Calculated properties

Formula, Space group, Method, Remark, Result
LuNbO4(110) (C2/c) deposited on CaBr2(110) (Pnnm), -, r2SCAN+rVV10, -, interface separation energy 0.706 J m⁻²; shortest distance across the interface 2.27 Å; interfacial dipole shift -1.73 eV
CdBr2 on GeSe, -, r2SCAN+rVV10 with HSE06 band edges, -, CBO (CdBr2 relative to GeSe) -0.373 eV
GeO2(100) (P42/mnm) deposited on SnF4(001) (I4/mmm), -, r2SCAN+rVV10, -, interface separation energy 0.176 J m⁻²; shortest distance across the interface 2.62 Å; interfacial dipole shift -0.108 eV
Mn2Co3Si, P63/mmc, r²SCAN, -, ΔE_f -0.27 eV per atom
Hf3Ge(110) (P42/n) deposited on HfB12(100) (Fm-3m), -, r2SCAN+rVV10, -, interface separation energy 5.32 J m⁻²; shortest distance across the interface 2.23 Å; Φ(Hf3Ge) − Φ(HfB12) -0.869 eV
NdMg2(111) (Fd-3m) contact to HfO2(101) (P42/nmc), -, r2SCAN+rVV10 with HSE06 band edges, this method failed a lab check: a barrier's change between two metals on one substrate; 4f levels left out, electron Schottky barrier 1.66 eV; hole Schottky barrier 4.65 eV
P-3m1 PtSe2(0001) on I41md NbP(103), -, r2SCAN+rVV10, -, interface separation energy 0.655 J m⁻²; shortest distance across the interface 2.71 Å; Φ(PtSe2) − Φ(NbP) 0.0107 eV
P21212 Pd7Se4(100) on I-42m Cu2WS4(001), -, r2SCAN+rVV10, -, shortest distance across the interface 2.32 Å; interfacial dipole shift 0.370 eV
Rb2Se(110) (Fm-3m) deposited on SrTiO3(110) (Pm-3m), -, r2SCAN+rVV10, -, interface separation energy 0.765 J m⁻²; shortest distance across the interface 2.80 Å; interfacial dipole shift -1.62 eV
TaO2(100) (P42/mnm) contact to ZnAl2O4(111) (Fd-3m), -, r2SCAN+rVV10 with HSE06 band edges, this method failed a lab check: a barrier's change between two metals on one substrate, electron Schottky barrier 2.14 eV; hole Schottky barrier 3.90 eV
vertical SnO/BiOI heterostructure of monolayers, -, r2SCAN+rVV10, -, E_bind 10.0 meV Å⁻²; separation between the two sheets 3.98 Å; dipole-induced potential step at the interface 0.0319 eV
InAs(110) (F-43m)/ScNiSb(110) (F-43m) interface, -, r2SCAN+rVV10 with HSE06 band edges, -, VBO (InAs relative to ScNiSb) -0.897 eV; CBO (InAs relative to ScNiSb) -0.966 eV
Sr3SnO(100) (Pm-3m) deposited on GeAsSe(001) (Pnna), -, r2SCAN+rVV10, this method failed a lab check: work of separation, interface separation energy 1.45 J m⁻²
WSi2(101) (I4/mmm) deposited on Zr2Ni(101) (I4/mcm), -, r2SCAN+rVV10, -, interface separation energy 4.24 J m⁻²; shortest distance across the interface 2.31 Å; Φ(WSi2) − Φ(Zr2Ni) 1.60 eV
CaB2O4(101) (Pbcn)/Rb2CaH4(001) (I4/mmm) interface, -, r2SCAN+rVV10 with HSE06 band edges, -, VBO (CaB2O4 relative to Rb2CaH4) -1.78 eV; CBO (CaB2O4 relative to Rb2CaH4) 1.01 eV
Fe2O3(0001) (R-3c) deposited on BaAl2O4(0001) (P6322), -, r2SCAN+rVV10, -, interface separation energy 2.66 J m⁻²; shortest distance across the interface 2.03 Å; interfacial dipole shift 0.826 eV